Computed values

## the reaction CH3CH(CH3)OH* → CH3C(CH3)OH* + H* on Mo(110) precovered with 1.1 PhMe per nm², 1.75 nm² cell
harmonic transition-state theory on rev-vdW-DF2 results
remark: this method missed its lab check on clean surfaces' barriers; may be too fast, as any rise to the separated fragments isn't counted
log10 k_f(200 °C) in s⁻¹: 4.8
log10 k_f(300 °C) in s⁻¹: 6.1
log10 k_f(400 °C) in s⁻¹: 7.0

## reaction Rh(CH2CHCHCH2)(Cp)* → Rh(CH2CHCCH2)(Cp)* + H* on Rh(111) precovered with 12.7 H per nm², surface cell area 1.57 nm²
harmonic transition-state theory on RPBE//rev-vdW-DF2 results
remark: an adsorbate's ring lies on the surface, and has nearly left its metal; an adsorbed state may be short-lived; the barrier may be too high, as the path starts above the reactants' lowest state; may be too fast, as any rise to the separated fragments isn't counted; the reactant is unbound in this method, so this means little
log10 k_f(200 °C) in s⁻¹: -3.2
log10 k_f(300 °C) in s⁻¹: -0.4
log10 k_f(400 °C) in s⁻¹: 1.6

## the reaction RuCl4* + AlH2* → AlH2Cl* + RuCl3* on Al/Ru-terminated RuAl(110)
harmonic transition-state theory on optB88-vdW//rev-vdW-DF2 results
remark: the same calculation in rev-vdW-DF2 missed its lab check on barriers; further bonds break past the saddle
log10 k_fwd (s⁻¹ per site, unit coverages) at 200 °C: 4.2
log10 k_fwd (s⁻¹ per site, unit coverages) at 300 °C: 5.7
log10 k_fwd (s⁻¹ per site, unit coverages) at 400 °C: 6.8
base-10 logarithm of the per-site reverse rate constant in s⁻¹ at 300 °C and unit coverages: 1.0

## the reaction SiH2I2* → SiH2I* + I* on Si-terminated tetragonal MoSi2(112) precovered with 8.1 Cl per nm², 1.24 nm² cell
harmonic transition-state theory on optB88-vdW//rev-vdW-DF2 results
remark: the same calculation in rev-vdW-DF2 missed its lab check on clean surfaces' barriers; the surface itself rearranges; the layer has a lower arrangement that the search missed; the layer rearranges into a higher form than its reference, and a lower one may exist; may include a further rebuilding of the surface; the barrier may be too low, as DFT didn't follow the whole path
log10 k_f(200 °C) in s⁻¹: -11.5
log10 k_f(300 °C) in s⁻¹: -7.3
log10 k_f(400 °C) in s⁻¹: -4.3